Calculated properties

r2SCAN run on cubic Sr2Si (space group Fm-3m) (remark: without LO-TO splitting) finished: ω_max(Γ) = 186 cm⁻¹
r2SCAN run on Y3GaC (space group Pm-3m) finished: volume = 22.9 A^3/atom
r2SCAN run on Ca2AlTaO6 (calcium aluminum tantalum oxide) (space group R-3) finished: electronic dielectric permittivity ε_el (r2SCAN meta-GGA) = 4.00
PBEsol, at 300 K with vibrations run on Ho3MgC (holmium magnesium carbide) (space group Pm-3m) finished: vibrationally corrected PBEsol equilibrium volume at 300 K = 23.55 A^3/atom
r2SCAN+D4 run on TiOCl2 (space group Imm2) finished: minimum optical vibrational frequency = 138 cm⁻¹, frequency of the highest optical mode at the Γ point (LO–TO splitting included) = 944 cm⁻¹, total width of the hyperbolic bands = 482 cm⁻¹, wavenumber of the lowest infrared-active vibration = 162 cm⁻¹
r2SCAN+rVV10 run on Ba-Mg-Hg compound BaMg4Hg5 (space group R-3m) finished: magnetization M = 0.00 μB/atom
r2SCAN run on PbHgBr3 (lead mercury bromide) (space group C2/m) finished: electron effective mass for density of states calculations = 1.93 m0, minimum directional electron effective mass = 0.69 m0, heaviest principal electron mass = 1.40 m0, vertical energy gap from the conduction band edge to the next band up = 1.63 eV, DOS effective mass m_d* for holes = 5.45 m0, smallest principal effective mass of holes = 1.01 m0
linear response in PBEsol run on Ra-Pd-Cd compound RaPd2Cd2 (space group I4/mmm) finished: electron-phonon coupling strength = 0.20
r2SCAN+rVV10 run on BaMg2Pb2 (space group P4/nmm) finished: magnetization M = 0.00 μB/atom
PBEsol run on MgCoGe (magnesium cobalt germanide) (space group P4/nmm) finished: volume = 15.1 A^3/atom
r2SCAN run on Y2Zn3P4 (space group P3m1) finished: ρ = 4.58 g/cm3, E_hull (compound itself excluded from the hull) = -2 meV/atom, atomization energy per atom = 3.91 eV/atom, electronic DOS g(E_F) = 0.03 per eV per atom
r2SCAN+rVV10 run on K2NaAlAs2 (potassium sodium aluminum arsenide) (space group Ibam) finished: ρ = 2.89 g/cm3, E_hull (compound itself excluded from the hull) = -64 meV/atom, atomization energy per atom = 2.87 eV/atom [measured: density = 2.85 g/cm³ (orthorhombic, X-ray density)]
PBEsol, with HSE06's band energies run on BCT-ZnO, carriers: electrons finished: share of electron resistivity from LA and TA phonon scattering (nearest 5%) = 0.0 %, n-type density-of-states effective mass from HSE06 bands = 0.26 m0
r2SCAN+rVV10 run on YGaGe (yttrium gallium germanide) (space group I4_1md) finished: width of the hyperbolic energy window = 0.00 eV, chroma C* = 6, lightness index L* = 78, color coordinate a* = 0.00, yellowness (b*) = 6, smallest principal value of ħω_p = 2.67 eV
a learned potential, Reuss's bound at 300 K, on a structure that the potential relaxed and DFT didn't run on Yb-Bi compound Yb2Bi (space group I4/mmm) finished: Reuss-averaged bulk modulus B_R at 300 K (ML potential) = 33.5 GPa
r2SCAN run on Pd3HgPbS2 (palladium mercury lead sulfide) (space group R-3m) finished: magnetization M = 0.00 μB/atom